Calculated properties

[r²SCAN] Cs3KZn2Sn2 (space group Pm): energy separation between the two highest valence bands = 0.54 eV
[r²SCAN] TlHgO(PO4) (space group C2/c): energy separation between the two highest valence bands = 0.21 eV
[r²SCAN] ScAlN2 (space group Pmc21): energy separation between the two highest valence bands = 0.33 eV
[r²SCAN+rVV10] C16H17N3O2 (space group P-1): energy separation between the two highest valence bands = 0.03 eV